Computed values

DFT-PBEsol predicts that the band of the antisymmetric Ge-H stretch of GeH3 bonded to Ge (2 modes per cell) at the reacting site after the step GeH4(g) → GeH3* + H* (at neighbouring atoms of two dimers in one row (bare Ge and bare Ge)) on bare Si(001) slab with the (2×1) reconstruction (2.4 nm² surface cell) (remark: not checked against measurements; the product may have lower forms; rough, from few k-points) has an IR band intensity per simulation cell (sum over both field directions parallel to the surface) of 230 km/mol.

DFT-PBEsol gives the band of the symmetric C-H stretch of CH3 bonded to C (3 modes per cell) at the reacting site after the step N-H* + Hf(NEtMe)4 → N-Hf(NEtMe)3* + HNEtMe on α-cristobalite SiO2(101) with 4.9 NH2 per nm² (1.6 nm² cell) (remark: not checked against measurements; one of several forms of this termination; the product may have lower forms) an out-of-plane IR intensity per cell of 0.7 km/mol.